DFT results

NbO6Sr2Zr [P4/mmm, No. 123]
functional: DFT-PBE
formation energy from the elements: -3.01 eV atom⁻¹

wurtzite magnesium telluride, started as Cmc21
functional: DFT-PBE
calculated Eg: 2.50 eV
expt.: band gap 3.49 eV (β, wurtzite, direct)

Al2Ga2PAs3 [Cm]
functional: DFT-PBEsol
calculated Eg: 0.99 eV

Ag [Im-3m]
functional: PET-MAD-S 1.6 (machine-learned potential)
C11: 75.48 GPa
C12: 83.86 GPa
C44: 55.19 GPa